Calculated properties

1. gaseous Ru(MeCp)(NH2), name: amido(methylcyclopentadienyl)ruthenium: binary-encounter-Bethe (BEB) theory on G0W0 levels//ωB97X-D3(BJ) (remark: not checked against measurements) electron-impact ionization rate coefficient (Maxwellian electrons, kT = 2 eV) 2e-15 m³/s, electron-impact ionization rate coefficient (Maxwellian electrons, kT = 3 eV) 1.1e-14 m³/s, electron-impact ionization rate coefficient (Maxwellian electrons, kT = 5 eV) 5.1e-14 m³/s, electron-impact ionization rate coefficient (Maxwellian electrons, kT = 10 eV) 2.1e-13 m³/s
2. gaseous MoOCl4, name: tetrachlorooxomolybdenum: binary-encounter-Bethe (BEB) theory on G0W0 levels//ωB97X-D3(BJ) (remark: not checked against measurements) electron-impact ionization rate coefficient (Maxwellian electrons, kT = 2 eV) 3.1e-16 m³/s, electron-impact ionization rate coefficient (Maxwellian electrons, kT = 3 eV) 3.2e-15 m³/s, electron-impact ionization rate coefficient (Maxwellian electrons, kT = 5 eV) 2.4e-14 m³/s, electron-impact ionization rate coefficient (Maxwellian electrons, kT = 10 eV) 1.3e-13 m³/s
3. gaseous IrF6, name: iridium hexafluoride: binary-encounter-Bethe (BEB) theory on G0W0 levels//ωB97X-D3(BJ) (remark: not checked against measurements) electron-impact ionization rate coefficient (Maxwellian electrons, kT = 2 eV) 2.5e-17 m³/s, electron-impact ionization rate coefficient (Maxwellian electrons, kT = 3 eV) 4.5e-16 m³/s, electron-impact ionization rate coefficient (Maxwellian electrons, kT = 5 eV) 5.5e-15 m³/s, electron-impact ionization rate coefficient (Maxwellian electrons, kT = 10 eV) 4.6e-14 m³/s
4. gaseous GeH3I, name: iodogermane: binary-encounter-Bethe (BEB) theory on G0W0 levels//ωB97X-D3(BJ) (remark: not checked against measurements) electron-impact ionization rate coefficient (Maxwellian electrons, kT = 2 eV) 4.7e-16 m³/s, electron-impact ionization rate coefficient (Maxwellian electrons, kT = 3 eV) 3.5e-15 m³/s, electron-impact ionization rate coefficient (Maxwellian electrons, kT = 5 eV) 2.1e-14 m³/s, electron-impact ionization rate coefficient (Maxwellian electrons, kT = 10 eV) 9.2e-14 m³/s